{"compound": "HfS2Se2Sn", "system": "2D slab", "method": "DFT-HSE06", "remark": "doubtful", "ionisation energy [eV]": 6.70}
{"compound": "BSb (boron antimonide)", "system": "2D slab", "method": "PBE+D3(BJ)", "ionisation energy [eV]": 4.49}